According to vdW-DF2, pyridine adsorbed on bare Ir(111) (coverage 0.98 per nm², intact) (remark: the same calculation in r2SCAN+rVV10 missed its lab check) has an adsorption energy, negative when adsorption is favourable of -0.20 eV.
At the RPBE//rev-vdW-DF2 level, the dissociation of adsorbed CH2CHCHC into adsorbed CHCHCHC and H on the Al/Ni-terminated NiAl(110) surface (remark: not checked against measurements) shows a reaction energy with each species adsorbed separately of 0.37 eV.
According to HISS, interstitial O in amorphous InGaZnO4 (at a site where it rests at charge 0 as a peroxide ion, with O bonded to Ga at 1.91 Å, In at 2.13 Å, and O bonded to In at 2.19 Å, In at 2.33 Å) (remark: a learned potential made the glass; not checked against measurements, and a related check on crystals missed; a single hole may be bound too weakly; one site in one model; includes a lasting rearrangement of the glass) has an effective electron correlation energy (U) of -0.89 eV.
According to r²SCAN+rVV10, erbium-doped ZrO2 in the polar Pca2_1 phase, Er on 6.25% of cation sites with compensating V_O on 1.56% of O sites ((001) film at 0% biaxial strain, one quasi-random Zr30Er2O63 cell, single domain, axis 1 the long one and 3 along the polarization as counted from fluorite) (remark: not checked against measurements) has an elastic constant C44 of 82 GPa, an elastic constant C55 of 77 GPa and an elastic constant C66 of 112 GPa.
According to PBEsol on rescaled r²SCAN geometries, cobalt disilicide (CoSi2) (Fm-3m, #225) (remark: not checked against measurements) has an area-normalized bulk ballistic conductance G_bal/A along [1-21] at room temperature of 0.819 ×10¹⁵ S/m².
At the DFT-r2SCAN level, polar orthorhombic (Pca21) ZrO2 with Sn on 3.12% of the cation sites and uncompensated vacancies on 1.56% of the O sites (stress-free, one quasi-random Zr31SnO63 cell, uniform polarization reversal through the tetragonal structure) (remark: not checked against measurements) shows a ferroelectric switching barrier of 38.1 meV per formula unit, an end-point energy difference of the switching path (final minus initial) at fixed dopant arrangement of 27.1 meV per formula unit and a ferroelectric polarization Ps along c, half of the total reversal 2P_s of 46.2 μC/cm².
At the HSE06 on r²SCAN geometries level, an O atom (bonded to 3 In at 2.08 to 2.13 Å) in amorphous In-Ga-Zn oxide (In:Ga:Zn = 2:2:1) (defect-free, quenched sample 1) (remark: such values missed their lab check; a learned potential made the glass) shows a C_Q(¹⁷O) of 5.50 MHz.
According to DFT (LDA), the perovskite polymorph of CaZrO3 ((001) film at -2% biaxial strain, space group P21/m, pseudocubic axes a ≤ b, single domain at 0 K and fixed strain) (remark: not checked against measurements) has an out-of-plane differential permittivity averaged over fields from −1 to +1 MV/cm of 33.7, an out-of-plane induced polarization at 1 MV/cm of 2.90 μC/cm² and a volumetric energy storage density (ESD) at 1 MV/cm applied across the film thickness of 1.45 J/cm³.
According to transition-state theory on rev-vdW-DF2//r²SCAN+rVV10, the reaction MoCl5 → MoCl4* + Cl* at a full inhibitor layer of butylphosphonic acid (bound by BuPO3H2 → PC4H10O3* + ½ H2; 5.9 per nm²), less one molecule per cell, on clean molybdenum (110) surface (1.54 nm² cell, gas at 10 Pa) (remark: not checked against measurements; a product has no bond to the surface, and might desorb; an unconfirmed saddle; each molecule is taken to wait as the bound ion; the adsorbed precursor is ionized, so this holds only at about one per cell; the inhibitors move aside, over an unknown barrier; the product can fall back, so it assumes a further step that takes 1 s; the reference layer relaxed to a lower form; with estimated vibrations) has a log10(r_net / s⁻¹) per site at 250 °C, competing reactions neglected of -4.7, a log10(r_net / s⁻¹) per site at 400 °C, competing reactions neglected of -4.2 and a log10(r_net / s⁻¹) per site at 550 °C, competing reactions neglected of -5.8.
According to CCSD(T)//ωB97X-D3(BJ), the gas-phase ion-pair formation e⁻ + GeMeBr → GeBr⁺ + CH3⁻ + e⁻ (remark: not checked against measurements) has a thermochemical onset at 0 K of 9.93 eV.
According to transition-state theory on rev-vdW-DF2//r²SCAN+rVV10, MoF6 adsorbed on β-Si3N4(0001) surface terminated with 6.0 OH nm⁻² and 6.0 NH nm⁻² (1.50 nm² cell, gas at 10 Pa) (remark: not checked against measurements; includes a surface proton's move; the slab has a lower form) has a base-10 logarithm of the equilibrium fractional coverage of the intact adsorbate at 250 °C, without reactions of -9.9.
At the DFT-r2SCAN level, missing O atom with 2 F atoms added, near the boundary of amorphous HfO2 on amorphous InGa3Zn2O8 (0.7 Å into the amorphous InGa3Zn2O8 from interface 1) (remark: one site in one model; a nearby site is lower; a lower state of another sort isn't counted; a lower structure may be missing; not checked against measurements) shows a −ΔE for the capture of 2 free F atoms, EF at the VBM of a-InGa3Zn2O8 of 5.22 eV, a passivation energy gain relative to 2 free F atoms (positive = bound), for a midgap Fermi level in a-InGa3Zn2O8 of 6.93 eV and a total binding energy with respect to 2 isolated F atoms (positive = stable), Fermi level at the a-InGa3Zn2O8 conduction band edge of 8.64 eV.